Calculated properties

## rhombohedral Ca2NCl [#166], ion: Cl, by: vacancy, directions: 1
a search for hops corrected in HSE06 (with a learned potential, which alone relaxed some or all structures) results
migration barrier for Cl by vacancies along the easiest path, by HSE06: 0.95 eV

## FeSbTe [P21/c]
DFT-r2SCAN results
largest atomic moment: 1.51 μB
magnetisation: 0.00 T
size of the spin polarisation at Fermi level: 0.00 %
lead of parallel spins over the best other order: -44 meV per magnetic atom